Calculated properties

## Pr2Co2SiC (Immm)
r²SCAN results
remark: 4f moments left out
magnetic moment: 0.00 μB/atom

## GdPa4N5 (P4/nmm)
r²SCAN results
remark: the magnetic order is undecided
magnetic moment: 0.69 μB/atom

## LuTa3B8 (P6/mmm)
r²SCAN results
magnetic moment: 0.00 μB/atom

## BaCa2Br6 (P-31m)
GGA-PBE results
magnetic moment: 0.00 μB/atom

## Gd2CrS4 (I-42d)
GGA-PBE results
magnetic moment: 1.43 μB/atom

## TbPd2Cd4 (Fmmm)
r²SCAN results
remark: 4f moments left out
magnetic moment: 0.00 μB/atom

## KB(OH)4 (I4cm)
r²SCAN+rVV10 results
magnetic moment: 0.00 μB/atom

## CeMnO3 (Pnma)
r²SCAN+U results
magnetic moment: 1.00 μB/atom

## cubic strontium germanate
r²SCAN+rVV10 results
magnetic moment: 0.00 μB/atom

## Ba3In2O5Cl2 (I4/mmm)
r²SCAN+rVV10 results
magnetic moment: 0.00 μB/atom

## Mg5Co2O8 (Immm)
r²SCAN+U results
magnetic moment: 0.00 μB/atom

## RaMn2Bi2 (I4/mmm)
r²SCAN+rVV10 results
magnetic moment: 0.00 μB/atom

## K3WOHS4 (Pmn2_1)
r²SCAN+rVV10 results
magnetic moment: 0.00 μB/atom

## Cs3LiNi2O4 (I4/mmm)
r²SCAN results
magnetic moment: 0.00 μB/atom

## BiCuF6 (R-3)
r²SCAN results
magnetic moment: 0.00 μB/atom

## La2RhIr (Amm2)
r²SCAN results
magnetic moment: 0.00 μB/atom

## VMnAs2 (Pmc2_1)
r²SCAN results
magnetic moment: 0.00 μB/atom

## HgSe (Cmcm)
r²SCAN+D4 results
magnetic moment: 0.00 μB/atom

## CdPtCl4 (P-42c)
r²SCAN results
magnetic moment: 0.00 μB/atom

## PtTiO4 (Imma)
HSE results
magnetic moment: 0.00 μB/atom

## Ca2TiTcO6 (P2_1/c)
r²SCAN results
magnetic moment: 0.00 μB/atom

## C5H7S2Cl (Pnma)
r²SCAN+D4 results
magnetic moment: 0.00 μB/atom

## NaLi2BN2 (P4_2/mnm)
GGA-PBE results
magnetic moment: 0.00 μB/atom

## CrFeAs (Pnma)
r²SCAN results
magnetic moment: 0.34 μB/atom

## V3Rh5 (Amm2)
r²SCAN results
magnetic moment: 0.00 μB/atom

## Li2CaBeN2 (Pnnm)
r²SCAN results
magnetic moment: 0.00 μB/atom

## Cs2Nb3Re3Se6 (P-6)
r²SCAN+rVV10 results
magnetic moment: 0.00 μB/atom

## TlY3F10 (Fm-3m)
r²SCANh results
magnetic moment: 0.00 μB/atom

## TaNiBe (Imma)
r²SCAN results
magnetic moment: 0.28 μB/atom

## IrGe (Pnma)
r²SCAN results
magnetic moment: 0.00 μB/atom

## Pa2Ti (R-3m)
optB86b-vdW results
magnetic moment: 0.00 μB/atom

## Mn3O5 (C2/c)
r²SCAN+U+rVV10 results
magnetic moment: 1.38 μB/atom